DFT results

α-cristobalite SiO2(101) surface with 4.9 single silanol groups per nm², surface O atom (bonded to Si, and to Si of the adsorbate; 0.4 Å below the adsorbate-free surface's top heavy atom) beside the adsorbed product of the step O-SiCl3* + NH3 → O-SiCl2(NH2)* + HCl (earlier: SiCl4 binds at O-H and loses Cl as HCl), at a coverage of 0.61/nm²; PBEsol ΔSCF on r2SCAN+rVV10 geometries (remark: its lab check passed, but had no case like this; the product may have lower forms); O 1s core-electron binding energy (CEBE) from the adsorbate-free substrate's vacuum level on a scale anchored to one measured line 538.22 eV; binding energy offset of the oxygen 1s photoemission peak from the substrate's own peak 0.27 eV